At the HSE06 level, tetragonal BaSrCd₂Bi₂H₂ (space group P4mm, tetragonal) (superlattice with a 1 + 1 repeat) shows a median energy of the optical transitions of 3.371 eV.

At the HSE06 level, monoclinic ZrSnSi₂O₈ (space group P2/c, monoclinic) (superlattice with a 2 + 2 repeat) shows a median energy of the optical transitions of 11.60 eV.

According to PBEsol, chalcopyrite copper gallium sulfide has a median energy of the optical transitions of 4.796 eV.

At the HSE12s level, orthorhombic CuAgSc₂S₄ (space group P222₁, orthorhombic) (superlattice with a 2 + 2 repeat) shows a median energy of the optical transitions of 6.189 eV.